DFT results

ScTa₆Nb₂ (P-3m1) | r²SCAN | lattice constant a 4.704 Å | lattice constant c 8.727 Å | density 13.07 g/cm³ | mean distance to the nearest neighbour 2.811 Å | shortest distance from Nb to its first shell of neighbours 2.747 Å | longest distance from Nb to its first shell of neighbours 2.908 Å
HfWN₂ (P-6) | r²SCAN | lattice constant a 5.231 Å | lattice constant c 5.827 Å | density 14.08 g/cm³ | mean distance to the nearest neighbour 2.091 Å | shortest distance from Hf to its first shell of neighbours 2.100 Å | longest distance from Hf to its first shell of neighbours 2.212 Å